DFT results

| crystal | symmetry | system | method | remark | average electron effective mass [m0] | experiment |
|---|---|---|---|---|---|---|
| BaSr3Cu4O6 | P1 | - | DFT-PBEsol | - | 0.82 | - |
| Cu$_{2}$AlGaSe$_{2}$Te$_{2}$ | C2 | - | DFT-PBEsol | - | 0.06 | - |
| AlPSe$_{3}$ | R3 | 2D sheet, 1 layer | HSE06+D3(BJ) | doubtful | 0.35 | - |
| In4AlGa7P6As6 | P1 | - | DFT (LDA) | doubtful: the gap is so narrow that the bands may be inverted | 0.05 | - |
| Sc2InGa4AlAs8 | Pm | - | DFT (LDA) | - | 0.07 | - |
| KFeAgF$_{6}$ | C2 | - | optB88-vdW | doubtful | 6.57 | - |
| ScBiTe$_{3}$ | R3m | - | DFT-r2SCAN | - | 1.17 | - |
| ordered W$_{0.5}$Mo$_{0.5}$Te$_{2}$ | Cmm2 | 2D sheet, 1 layer | DFT-HSE06 | - | 0.37 | - |
| HfSnPtS$_{6}$ | P312 | - | optB88-vdW | - | 0.95 | - |
| Zr$_{2}$TiPt$_{2}$NiGe$_{3}$ | Imm2 | - | r2SCAN+rVV10 | - | 0.98 | - |
| Mg$_{2}$Cd$_{3}$S$_{2}$Se$_{3}$ | Cm | - | DFT-PBEsol | - | 0.14 | - |
| KSrRhH$_{6}$ | F-43m | - | mBEEF | - | 0.65 | - |
| BaSr$_{2}$Te$_{2}$S | C2/c | - | HSE12s | doubtful | 0.39 | - |
| ordered InTe$_{0.5}$Se$_{0.5}$ | Cm | 2D sheet, 4 layers | DFT (LDA) | - | 0.25 | - |
| Bi$_{3}$SbSe$_{2}$Te$_{4}$ | Pm | - | r2SCAN+D3(BJ) | - | 0.11 | - |
| Hf$_{2}$ZrS$_{3}$Se$_{3}$ | P31m | 2D sheet, 1 layer | HSE06+D3 | - | 0.40 | - |
| Cs2MgI4 | I4/mmm | - | DFT-PBEsol | - | 0.43 | - |
| lonsdaleite (C) | P63/mmc | - | DFT (LDA) | - | 0.37 | C (diamond, Fd-3m): electron mass = 0.386 m_e (single crystal, conductivity, time-resolved cyclotron resonance) |
| GeBiSbTe4 | C2/m, #12 | 2D slab, 1L nanosheet | r2SCAN+rVV10 | - | 0.11 | - |
| CdZn$_{2}$SSe$_{2}$ | I-4m2 | - | SCAN+rVV10 | - | 0.12 | - |
| InSbO$_{3}$ | R-3 | 2D sheet, 1 layer | PBEsol+D3 | - | 0.93 | - |
| Bi$_{2}$SiO$_{5}$ | Cmc2$_{1}$ | - | DFT-PBEsol | doubtful | 0.55 | - |
| ordered HfS$_{1.2}$Se$_{0.8}$ | C2/m | - | r2SCAN+rVV10 | doubtful | 0.58 | - |
| MgLa2HfO6 | R-3 | - | DFT-r2SCAN | - | 2.56 | - |